Simulation summary

PBEsol gives ordered AlP0.5As0.5 (space group P-4m2) a cell parameter a of 3.944 angstrom, a c of 11.14 angstrom, a volumetric mass density of 3.064 g/cc and a mean nearest-neighbour distance of 2.407 angstrom.

PBE predicts that Pd2Ni2GeSi3 (space group Pm) has a cell parameter a of 5.481 angstrom, a b of 3.451 angstrom, a c of 5.963 angstrom, a volumetric mass density of 7.172 g/cc, a mean nearest-neighbour distance of 2.359 angstrom and a lattice angle β of the conventional cell of 90.44 °.

PBE+D3(BJ) gives HfS3SeSn (space group P3m1) a cell parameter a of 3.662 angstrom, a c of 11.71 angstrom, a volumetric mass density of 5.770 g/cc and a mean nearest-neighbour distance of 2.580 angstrom.

PBEsol gives Co3Pd2Ge2Si3 (space group Cmmm) (at 4 GPa) a cell parameter a of 3.843 angstrom, a b of 25.04 angstrom, a c of 2.628 angstrom, a volumetric mass density of 8.131 g/cc, a mean nearest-neighbour distance of 2.377 angstrom and a d_min(Ge–first shell) of 2.350 angstrom.

PBEsol gives FeMnNi (space group P3m1) a cell parameter a of 2.428 angstrom, a c of 5.978 angstrom, a volumetric mass density of 9.221 g/cc and a mean nearest-neighbour distance of 2.368 angstrom.

PBEsol gives ordered Ge0.25Si0.75O2 (space group C2) (under biaxial strain of -1.6% in the (001) plane) a cell parameter a of 7.001 angstrom, a b of 6.996 angstrom, a c of 6.996 angstrom, a volumetric mass density of 2.761 g/cc, a mean nearest-neighbour distance of 1.634 angstrom and a d_min(Ge–first shell) of 1.741 angstrom.

PBE+U predicts that CsNiAsO4 (space group Pna21) has a cell parameter a of 10.02 angstrom, a b of 9.582 angstrom and a c of 5.368 angstrom.

PBE predicts that GeNbSiTi (space group Pmmm) (external pressure of 5 GPa) has a cell parameter a of 3.604 angstrom, a b of 3.778 angstrom, a c of 4.537 angstrom, a volumetric mass density of 6.490 g/cc, a mean nearest-neighbour distance of 2.611 angstrom and a d_min(Ti–first shell) of 2.611 angstrom.

In experiments on NdPt3 (Pm-3m), a = 4.059 Å (ordered Cu3Au type). PBEsol predicts that L12 NdPt3 has a cell parameter a of 4.104 angstrom, a volumetric mass density of 17.52 g/cc and a mean nearest-neighbour distance of 2.902 angstrom.

LDA gives Fe5Ni3 (space group Cmmm) (remark: doubtful) a cell parameter a of 4.813 angstrom, a b of 13.96 angstrom, a c of 2.404 angstrom, a volumetric mass density of 9.359 g/cc, a mean nearest-neighbour distance of 2.389 angstrom and a d_min(Fe–first shell) of 2.375 angstrom.

PBE gives GaIn2Sb3 (space group Pm) (uniaxial [001] strain of -1.5%) a cell parameter a of 7.990 angstrom, a b of 4.612 angstrom, a c of 11.08 angstrom, a volumetric mass density of 5.404 g/cc, a mean nearest-neighbour distance of 2.762 angstrom and a d_min(In–first shell) of 2.821 angstrom.

In the lab, YAlO3 (perovskite, Pnma) shows a density of 5.37 g/cm³ (single crystal). PBEsol gives yttrium monoaluminate (YAlO3) (space group Imma) a cell parameter a of 5.193 angstrom, a b of 7.409 angstrom, a c of 5.238 angstrom, a volumetric mass density of 5.402 g/cc and a mean nearest-neighbour distance of 1.955 angstrom.